Computed values

Al8AsSb7 in P3m1
functional: DFT (LDA)
calculated widest gap near the Fermi level: 0.215 eV
calculated gap between filled and empty levels: 0.215 eV